r²SCAN run on KSbTeO6 in P-31c finished: magnetic moment per atom = 0.00 μB/atom
r²SCAN run on ZnSb2O5 in Pbca finished: magnetic moment per atom = 0.00 μB/atom
r²SCAN run on BaCoN in Pnma, #62 finished: magnetic moment per atom = 0.00 μB/atom
r²SCAN run on Cu₂GeTeS₂ in Imm2, #44 finished: magnetic moment per atom = 0.00 μB/atom
r²SCAN run on CdAlSbSe in R3m, #160 finished: magnetic moment per atom = 0.00 μB/atom
r²SCAN run on TiMn in Pm3̄m, #221 (remark: the magnetic order is undecided) finished: magnetic moment per atom = 0.47 μB/atom
r²SCAN run on Ti3Mn2Ag in P4/mmm finished: magnetic moment per atom = 0.00 μB/atom
r²SCAN run on Ba₂Au₁₇ in R3̄m, #166 finished: magnetic moment per atom = 0.00 μB/atom